Computed values

cubic NiNdSb [F-43m], temperature: 300, doping: 20
functional: a constant relaxation time in r2SCAN with spin-orbit coupling
Seebeck coefficient with 10²⁰ electrons per cm³ at 300 K from the bands alone: -227 μV/K
Seebeck coefficient with 10²⁰ holes per cm³ at 300 K from the bands alone: 128 μV/K

rhombohedral InAuZn2O4 [R3m], temperature: 300, doping: 20
functional: a constant relaxation time in r2SCAN with spin-orbit coupling
Seebeck coefficient with 10²⁰ electrons per cm³ at 300 K from the bands alone: -43 μV/K
Seebeck coefficient with 10²⁰ holes per cm³ at 300 K from the bands alone: 266 μV/K

triclinic Rb3K11Se3P4O16 [P1], temperature: 300, doping: 20
functional: a constant relaxation time in r2SCAN
Seebeck coefficient with 10²⁰ electrons per cm³ at 300 K from the bands alone: -207 μV/K
Seebeck coefficient with 10²⁰ holes per cm³ at 300 K from the bands alone: 273 μV/K